At the r²SCAN+rVV10 level, the reaction Hf(NEtMe)4 → C12H31HfN4* + H* (by C-H scission; Hf(NEtMe)4 = tetrakis(ethylmethylamido)hafnium) at a full inhibitor layer of aniline (bound by aniline → C6H6N* + ½ H2; 2.7 per nm²), less one molecule per cell, on bare (110) face of tungsten (1.48 nm² supercell) (remark: an unconfirmed saddle) shows a transition-state Bader charge of the reacting W atom of 0.22 e, a transition-state Bader charge of the reacting C atom of 0.18 e and a transition-state Bader charge of the reacting H atom of -0.19 e.